First-principles data

We ran RPBE on the (001) facet of tetragonal ZrAsP [P4/nmm] and found that its barrier to splitting gaseous H2O in RPBE is 1.03 eV, its transition-state energy for splitting H2O in RPBE is 1.03 eV and its energy of H2O's fragments side by side in RPBE is 0.69 eV.